Simulation summary

## orthorhombic ZrGeO4 (Cmmm)
LDA results
formation energy: -2.9 eV per atom

## orthorhombic TiZr2HfN4 (Pmm2)
GGA-PBEsol results
remark: doubtful: it includes the strain energy of another functional's geometry
formation energy: -2.0 eV per atom

## trigonal In4Se3S (P3m1)
MACE-MPA-0+D3(BJ) (machine-learned potential) results
formation energy: -0.5 eV per atom

## orthorhombic NiRuGeSi (Pmn2_1)
vdW-DF2 results
remark: doubtful: it includes the strain energy of another functional's geometry
formation energy: 0.0 eV per atom

## V4C2AsCl (P-6m2)
r²SCAN results
formation energy: -0.6 eV per atom

## In2PCl (R-3m)
GGA-PBEsol results
formation energy: -0.3 eV per atom

## Hf2TaNbC4 (Imma), Imma order with 46% unlike pairs
WC results
remark: doubtful: it includes the strain energy of another functional's geometry
formation energy: -0.9 eV per atom

## orthorhombic GaCo5Y5 (Cmcm)
GGA-PBE results
formation energy: -0.3 eV per atom

## CaCl2, sheet
PET-MAD-S 1.6 (machine-learned potential) results
formation energy: -2.7 eV per atom

## trigonal YGa5N6 (P3m1)
r²SCAN results
remark: doubtful: it includes the strain energy of another functional's geometry
formation energy: -0.7 eV per atom

## tetragonal Ga4InN5 (I-4m2)
PET-OMAD-S+D3(BJ) (machine-learned potential) results
formation energy: -0.5 eV per atom

## PdAu3Ag (P3m1)
PET-OMat-S (machine-learned potential) results
formation energy: 0.1 eV per atom

## tetragonal NiPtSi (I-4m2)
GGA-PBEsol results
formation energy: -0.6 eV per atom

## tetragonal ReK2F4Cl2 (P4/mmm)
LDA results
remark: doubtful: it includes the strain energy of another functional's geometry
formation energy: -1.7 eV per atom

## trigonal Ga6P5As (P3m1)
r²SCAN results
remark: doubtful: it includes the strain energy of another functional's geometry
formation energy: -0.5 eV per atom

## rhombohedral AgMn3O4 (R-3c)
PBE+U results
formation energy: -1.4 eV per atom

## monoclinic V2ZrHfS8 (P2/m), spins ferromagnetic
LDA results
remark: doubtful: it includes the strain energy of another functional's geometry
formation energy: -1.3 eV per atom

## rhombohedral GaAuTe2 (R-3m)
GGA-PBE results
formation energy: -0.1 eV per atom

## tetragonal Nb2PbSrO6 (P4/mmm)
GGA-PBEsol results
remark: doubtful: it includes the strain energy of another functional's geometry
formation energy: -2.5 eV per atom

## BiSbCl6, free-standing 2D crystal
PET-OMat-S (machine-learned potential) results
formation energy: -1.1 eV per atom

## Rb3Gd2Cl9 (P-3m1)
PBE+U results
formation energy: -2.6 eV per atom

## monoclinic PbGe3Se4 (Pm)
r²SCAN results
remark: doubtful: it includes the strain energy of another functional's geometry
formation energy: -0.3 eV per atom

## monoclinic InMgTe2I (P2/m)
PET-MAD-S 1.6 (machine-learned potential) results
formation energy: -0.6 eV per atom

## tetragonal OsCdSrO4 (I4mm)
GGA-PBE results
remark: doubtful: it includes the strain energy of another functional's geometry
formation energy: -1.5 eV per atom

## trigonal AlGaN2 (P3m1), P3m1 order with 33% unlike pairs
GGA-PBE results
formation energy: -0.9 eV per atom

## orthorhombic Al2LuLaO6 (Imm2)
GGA-PBEsol results
formation energy: -3.3 eV per atom

## monoclinic PbSi3C2Ge2 (Cm)
GGA-PBE results
remark: doubtful: it includes the strain energy of another functional's geometry
formation energy: 0.3 eV per atom

## Co7Ta6 μ phase
MACE-MPA-0 (machine-learned potential) results
formation energy: -0.2 eV per atom

## cubic GaLu2Mg (Fm-3m)
MACE-MPA-0 (machine-learned potential) results
formation energy: -0.3 eV per atom

## PbGe3Te4 (Cm)
GGA-PBE results
remark: doubtful: it includes the strain energy of another functional's geometry
formation energy: -0.1 eV per atom

## RuCo2NiSi8 (P4/mmm)
GGA-PBEsol results
formation energy: -0.5 eV per atom

## L10 PdCo
WC results
remark: doubtful: it includes the strain energy of another functional's geometry
formation energy: 0.1 eV per atom